DFT results

According to DFT-r2SCAN, a dilute Y solute in B19 MoIr [Pmma] has a ΔH_sol(Y) of 0.95 eV, a ΔH_sol(Y) at saturation of 2.48 eV and a ΔV per Y atom of 8.7 Å^3.
At the DFT-r2SCAN level, a single yttrium impurity atom in C49 HfSi2 shows a ΔH_sol(Y) of -1.46 eV, a ΔH_sol(Y) at saturation of 0.47 eV and a ΔV per Y atom of 8.8 Å^3.
At the DFT-r2SCAN level, a dilute Y solute in Nb2N3 [Pnma] shows a ΔH_sol(Y) of -2.91 eV, a ΔH_sol(Y) at saturation of 1.53 eV and a ΔV per Y atom of 6.6 Å^3.
According to DFT-r2SCAN, a single yttrium impurity atom in ZrTi4N [C2/c] has a ΔH_sol(Y) of 0.75 eV, a ΔH_sol(Y) at saturation of 0.75 eV and a ΔV per Y atom of 4.9 Å^3.
According to DFT-r2SCAN, a single yttrium impurity atom in Zr6N5 [C2/m] has a ΔH_sol(Y) of -0.07 eV, a ΔH_sol(Y) at saturation of 0.25 eV and a ΔV per Y atom of 4.1 Å^3.